Computed values

Calculations on the F_i–Zn_Ga complex in alpha-gallium mononitride (charge -1, spin 1/2, about Cs symmetry, nucleus: Ga with 4 N at 1.94 to 1.96 Å, 1.94 Å from the atom with the most spin, mean of 2 alike) with r2SCAN on HSE06 geometries (remark: the isotropic part lacks core polarization; in a test radical the isotropic part was over 25% off the all-electron value) yield an isotropic ⁶⁹Ga hyperfine coupling a of -77.7 MHz and an axial ⁶⁹Ga hyperfine coupling b (A∥ = a + 2b) of -2.33 MHz.
With hybrid DFT (HSE06), we obtain for the Zn_Ga–N_O complex in β-gallium sesquioxide (C2/m, no. 12) (charge +3, spin 1/2, on the Ga site with 4 O at a mean 1.84 Å and the O site with 3 Ga at a mean 1.91 Å, about Cs symmetry, nucleus: Ga with 6 O at 1.86 to 2.25 Å, 2.62 Å from the atom with the most spin) (remark: the isotropic part lacks core polarization) an isotropic ⁶⁹Ga hyperfine coupling a of 42.9 MHz and an axial ⁶⁹Ga hyperfine coupling b (A∥ = a + 2b) of 2.87 MHz.